Computed values

Task: estimate the DFT (r2SCAN) result for scandium on the gallium site adjacent to cadmium on the gallium site in wurtzite gallium mononitride (P6₃mc, hexagonal) (charge state -1).
Answer: Bader charge of one N atom 3.6 Å from the defect center -1.59 e, Bader charge of one Ga atom 4.0 Å from the defect center 1.60 e, Bader charge of one Ga atom 4.1 Å from the defect center 1.62 e, Bader charge of one N atom 4.5 Å from the defect center -1.63 e and average net Bader charge of 3 gallium atoms at a distance of 4.6 Å from the defect centre 1.61 e